{"compound": "monoclinic AuSbTe (110)", "space_group": "#15", "system": "4.2 Å slab", "method": "HSE12", "electron affinity [eV]": 3.75}
{"compound": "SrO4Cl2", "system": "sheet", "method": "WC", "electron affinity [eV]": 2.14}